Calculated properties

* zincite (OZn), zinc-site manganese, defect charge +1, spin magnetic moment 4 μB: DFT (PBEsol) (remark: from a small supercell, whose images affect the defect strongly; sensitive to a small gap between the defect's levels) longitudinal force constant ΦL(Mn–O) for the 2 O atoms nearest to Mn 6.9 eV/Å², Mn–O stretching force constant for the 3rd nearest O atom 6.3 eV/Å², Mn–O stretching force constant for the 4th nearest O atom 4.8 eV/Å²